Relaxed structures from a DFT study of the ligand transfer F* + SiCl4 → Cl* + SiFCl3, which hands Cl to a top In atom (originally bonded to 6 F; already with 1 Cl in place of as many F) on InF3(01-12)

They can include metastable forms and reference structures, such as a clean host or a free molecule. Learned potentials proposed many of the starting structures, and made any amorphous part.

A slab (Cl5F71In24Si), relaxed in r2SCAN+rVV10 with the first 24 atoms held:
101
Lattice="11.4597 0 0 5.7299 10.2496 0 0 0 27.5" pbc="T T F"
F 4.925 1.24 6.003
F 10.655 1.24 6.003
F 7.801 6.435 6
F 13.531 6.436 6
F 10.554 8.828 6.565
F 16.284 8.828 6.565
F 7.689 9.105 6.56
F 13.419 9.105 6.56
F 5.389 3.709 6.727
F 11.118 3.709 6.727
F 2.524 3.971 6.723
F 8.254 3.971 6.723
In 0.406 0.037 7.272
In 6.136 0.037 7.272
F 1.966 1.437 7.312
F 7.696 1.437 7.312
In 3.796 2.465 7.317
In 9.526 2.465 7.317
In 6.662 5.218 7.319
In 12.392 5.218 7.319
F 4.825 6.239 7.313
F 10.555 6.239 7.314
In 9 7.645 7.278
In 14.73 7.645 7.277
F 4.727 0.994 8.483
F 10.464 0.998 8.484
F 7.56 6.718 8.464
F 13.289 6.717 8.462
F 9.625 8.377 9.124
F 15.352 8.36 9.135
F 6.769 9.586 9.13
F 12.495 9.572 9.119
F 3.715 3.35 9.192
F 9.449 3.335 9.201
F 6.609 4.31 9.189
F 12.349 4.306 9.189
F 5.837 6.775 10.54
F 11.575 6.764 10.512
F 2.997 0.877 10.601
F 8.741 0.869 10.611
F 8.781 5.92 10.63
F 14.515 5.915 10.627
F 5.958 1.767 10.687
F 11.683 1.758 10.736
In 4.09 2.565 11.088
In 9.819 2.564 11.113
In 6.932 5.107 11.098
In 12.67 5.105 11.1
In 9.8 7.653 11.083
In 15.514 7.655 11.112
In 6.942 10.231 11.114
In 12.665 10.239 11.089
F 7.958 8.48 11.533
F 13.654 8.471 11.507
F 5.086 4.3 11.587
F 10.822 4.307 11.584
F 10.861 9.363 11.58
F 16.598 9.354 11.577
F 2.315 3.45 11.679
F 8.041 3.453 11.665
F 4.269 1.799 13.027
F 7.22 5.882 13.01
F 12.984 5.894 13.016
F 4.392 6.891 13.03
F 10.2 6.905 12.991
F 1.378 0.618 13.105
F 7.123 0.664 13.054
F 9.953 1.868 13.091
F 6.362 3.453 13.724
F 12.046 3.47 13.746
F 14.931 9.251 13.74
F 9.159 9.232 13.854
F 3.393 4.034 14.779
F 12.007 8.694 14.768
In 4.871 2.546 14.864
In 10.593 2.575 14.942
In 7.206 4.978 14.887
In 12.981 4.963 14.874
In 4.332 7.744 14.931
In 10.157 7.719 14.895
F 6.175 8.74 14.854
In 13.468 10.189 14.895
F 9.069 4.006 14.97
In 7.688 10.181 14.979
F 8.463 6.551 15.325
F 5.596 6.196 15.478
F 11.367 6.168 15.49
F 14.208 6.493 15.521
F 6.1 1.022 15.595
F 8.999 1.422 15.64
F 3.205 1.512 15.558
F 11.815 1.055 15.679
F 6.062 3.709 16.169
F 11.871 3.729 16.21
F 14.614 8.988 16.201
Cl 9.068 9.013 16.785
Cl 5.458 8.159 18.003
Cl 7.532 5.568 18.169
Cl 4.226 5.114 18.374
Si 5.769 6.327 18.827
Cl 5.891 6.549 20.832

A slab (Cl5F71In24Si), relaxed in r2SCAN+rVV10 with the first 24 atoms held:
101
Lattice="11.4597 0 0 5.7299 10.2496 0 0 0 27.5" pbc="T T F"
F 4.925 1.24 6.003
F 10.655 1.24 6.003
F 7.801 6.435 6
F 13.531 6.436 6
F 10.554 8.828 6.565
F 16.284 8.828 6.565
F 7.689 9.105 6.56
F 13.419 9.105 6.56
F 5.389 3.709 6.727
F 11.118 3.709 6.727
F 2.524 3.971 6.723
F 8.254 3.971 6.723
In 0.406 0.037 7.272
In 6.136 0.037 7.272
F 1.966 1.437 7.312
F 7.696 1.437 7.312
In 3.796 2.465 7.317
In 9.526 2.465 7.317
In 6.662 5.218 7.319
In 12.392 5.218 7.319
F 4.825 6.239 7.313
F 10.555 6.239 7.314
In 9 7.645 7.278
In 14.73 7.645 7.277
F 4.723 0.988 8.48
F 10.463 0.999 8.484
F 7.562 6.715 8.465
F 13.288 6.72 8.462
F 9.626 8.368 9.13
F 15.354 8.377 9.124
F 6.771 9.585 9.128
F 12.49 9.573 9.122
F 3.717 3.334 9.2
F 9.448 3.34 9.199
F 6.617 4.302 9.183
F 12.343 4.314 9.195
F 5.835 6.771 10.51
F 11.573 6.76 10.533
F 3.006 0.869 10.616
F 8.734 0.868 10.607
F 8.788 5.916 10.628
F 14.509 5.911 10.626
F 5.957 1.762 10.693
F 11.68 1.757 10.729
In 4.094 2.562 11.108
In 9.813 2.563 11.104
In 6.934 5.111 11.087
In 12.668 5.098 11.115
In 9.798 7.652 11.095
In 15.514 7.652 11.086
In 6.942 10.233 11.111
In 12.663 10.234 11.096
F 7.953 8.478 11.531
F 13.654 8.463 11.49
F 5.089 4.307 11.573
F 10.82 4.297 11.6
F 16.601 9.345 11.576
F 10.862 9.356 11.596
F 2.313 3.44 11.678
F 8.039 3.459 11.669
F 7.226 5.924 12.99
F 12.971 5.882 13.032
F 4.417 6.883 12.995
F 10.171 6.91 13.016
F 1.378 0.617 13.098
F 7.118 0.654 13.063
F 4.285 1.809 13.053
F 9.955 1.843 13.07
F 6.336 3.483 13.72
F 14.898 9.243 13.713
F 12.073 3.454 13.754
F 9.142 9.228 13.871
F 3.412 4.067 14.71
F 11.99 8.715 14.827
In 4.873 2.577 14.898
In 10.567 2.59 14.91
F 9.052 4.022 14.861
In 7.194 5.012 14.854
In 12.981 4.953 14.9
In 10.14 7.72 14.923
In 4.335 7.75 14.878
F 6.174 8.754 14.89
In 13.47 10.186 14.908
In 7.68 10.209 14.983
F 8.462 6.532 15.418
F 5.596 6.234 15.486
F 11.375 6.185 15.5
F 14.196 6.527 15.478
F 6.114 1.053 15.604
F 11.785 1.068 15.645
F 8.973 1.446 15.631
F 3.173 1.565 15.557
F 11.797 3.742 16.202
F 6.096 3.77 16.177
F 14.689 9.002 16.193
Cl 9.057 9.047 16.792
Cl 2.971 4.625 17.888
Cl 4.77 1.918 18.409
Cl 1.472 1.734 18.58
Si 3.081 2.89 18.947
Cl 3.161 3.348 20.913

A slab (Cl5F71In24Si), relaxed in r2SCAN+rVV10 with the first 24 atoms held:
101
Lattice="11.4597 0 0 5.7299 10.2496 0 0 0 27.5" pbc="T T F"
F 4.925 1.24 6.003
F 10.655 1.24 6.003
F 7.801 6.435 6
F 13.531 6.436 6
F 10.554 8.828 6.565
F 16.284 8.828 6.565
F 7.689 9.105 6.56
F 13.419 9.105 6.56
F 5.389 3.709 6.727
F 11.118 3.709 6.727
F 2.524 3.971 6.723
F 8.254 3.971 6.723
In 0.406 0.037 7.272
In 6.136 0.037 7.272
F 1.966 1.437 7.312
F 7.696 1.437 7.312
In 3.796 2.465 7.317
In 9.526 2.465 7.317
In 6.662 5.218 7.319
In 12.392 5.218 7.319
F 4.825 6.239 7.313
F 10.555 6.239 7.314
In 9 7.645 7.278
In 14.73 7.645 7.277
F 4.723 0.99 8.481
F 10.462 0.996 8.484
F 7.559 6.718 8.463
F 13.288 6.718 8.462
F 9.627 8.371 9.126
F 15.356 8.369 9.127
F 6.769 9.592 9.134
F 12.494 9.573 9.119
F 3.717 3.343 9.196
F 9.446 3.327 9.205
F 6.611 4.307 9.187
F 12.355 4.299 9.184
F 5.838 6.77 10.524
F 11.574 6.761 10.513
F 3 0.873 10.614
F 8.743 0.863 10.627
F 8.782 5.916 10.624
F 14.523 5.906 10.613
F 5.959 1.761 10.687
F 11.683 1.754 10.742
In 4.094 2.562 11.096
In 9.819 2.563 11.121
In 6.934 5.108 11.095
In 12.675 5.102 11.091
In 9.799 7.647 11.088
In 15.515 7.651 11.094
In 6.943 10.229 11.123
In 12.664 10.233 11.092
F 7.954 8.472 11.525
F 13.649 8.456 11.481
F 5.093 4.298 11.591
F 10.822 4.312 11.566
F 16.602 9.342 11.586
F 10.861 9.353 11.591
F 2.319 3.449 11.686
F 8.041 3.457 11.672
F 4.283 1.798 13.034
F 7.228 5.897 13.008
F 12.996 5.902 13
F 4.418 6.868 13.002
F 10.173 6.892 13.001
F 1.38 0.603 13.117
F 7.105 0.646 13.06
F 9.962 1.877 13.097
F 6.363 3.457 13.729
F 12.019 3.483 13.734
F 14.888 9.214 13.708
F 9.126 9.198 13.864
F 3.408 4.036 14.757
F 11.989 8.68 14.793
In 4.882 2.547 14.876
In 7.189 4.991 14.878
In 12.989 4.959 14.851
In 4.33 7.735 14.888
In 10.136 7.696 14.911
F 6.16 8.753 14.902
In 13.456 10.159 14.898
In 10.581 2.593 14.96
F 9.053 4.012 14.975
In 7.687 10.183 15.003
F 8.446 6.528 15.413
F 11.358 6.147 15.468
F 5.602 6.228 15.501
F 14.207 6.493 15.498
F 6.106 1.023 15.609
F 8.975 1.409 15.585
F 3.214 1.515 15.557
F 11.82 1.081 15.674
F 6.064 3.741 16.184
F 11.908 3.738 16.197
F 14.66 8.976 16.19
Cl 9.097 9.022 16.79
Cl 10.094 2.285 18.342
Cl 5.683 9.483 18.351
Cl 1.923 1.868 18.569
Si 11.581 1.116 19.075
Cl 11.399 1.07 21.088

A slab (Cl2F70In24), relaxed in r2SCAN+rVV10 with the first 24 atoms held:
96
Lattice="11.4597 0 0 5.7299 10.2496 0 0 0 27.5" pbc="T T F"
F 4.925 1.24 6.003
F 10.655 1.24 6.003
F 7.801 6.435 6
F 13.531 6.436 6
F 10.554 8.828 6.565
F 16.284 8.828 6.565
F 7.689 9.105 6.56
F 13.419 9.105 6.56
F 5.389 3.709 6.727
F 11.118 3.709 6.727
F 2.524 3.971 6.723
F 8.254 3.971 6.723
In 0.406 0.037 7.272
In 6.136 0.037 7.272
F 1.966 1.437 7.312
F 7.696 1.437 7.312
In 3.796 2.465 7.317
In 9.526 2.465 7.317
In 6.662 5.218 7.319
In 12.392 5.218 7.319
F 4.825 6.239 7.313
F 10.555 6.239 7.314
In 9 7.645 7.278
In 14.73 7.645 7.277
F 4.73 1.01 8.482
F 10.468 1.028 8.496
F 7.549 6.725 8.457
F 13.305 6.678 8.481
F 12.351 4.188 9.123
F 9.613 8.344 9.142
F 15.406 8.345 9.111
F 12.492 9.612 9.136
F 3.688 3.349 9.205
F 9.503 3.436 9.151
F 6.641 4.314 9.199
F 6.771 9.618 9.153
F 11.537 6.67 10.435
F 8.731 0.901 10.549
F 14.614 5.878 10.543
F 3.017 0.893 10.592
F 8.821 5.895 10.611
F 5.915 6.772 10.58
F 6.002 1.768 10.691
F 11.781 1.75 10.666
In 12.75 5.079 10.933
In 9.901 2.551 10.973
In 4.127 2.556 11.088
In 6.988 5.078 11.13
In 9.828 7.625 11.115
In 15.57 7.642 11.09
In 6.992 10.226 11.176
In 12.696 10.233 11.157
F 13.687 8.428 11.368
F 10.86 9.355 11.541
F 5.135 4.288 11.585
F 8.026 8.505 11.628
F 16.625 9.36 11.574
F 8.18 3.462 11.672
F 11.018 4.167 11.682
F 2.376 3.504 11.776
F 12.989 5.965 12.795
F 10.116 1.686 12.868
F 4.376 1.784 12.994
F 7.31 5.924 13.019
F 4.403 6.826 12.99
F 10.094 6.826 13.019
F 7.15 0.601 13.118
F 1.56 0.692 13.138
F 6.469 3.525 13.715
F 14.82 9.179 13.704
F 12.143 8.356 13.958
F 9.308 9.197 14.271
F 12.083 3.373 14.439
F 6.185 8.875 14.413
F 3.603 4.124 14.548
In 13.254 5.057 14.568
In 10.312 2.299 14.769
In 4.985 2.546 14.822
In 4.477 7.828 14.833
F 9.108 3.937 14.945
In 7.292 5.06 14.904
In 10.423 7.581 14.948
In 13.243 9.812 14.989
In 7.674 10.247 15.092
F 11.519 5.792 15.365
F 14.327 6.556 15.408
F 6.025 0.949 15.529
F 8.709 1.268 15.469
F 3.223 1.652 15.5
F 5.776 6.364 15.503
F 8.691 6.488 15.496
F 11.638 1.101 15.701
F 6.124 3.791 16.145
F 14.835 8.965 16.193
Cl 11.675 8.575 16.804
Cl 7.909 9.208 17.18
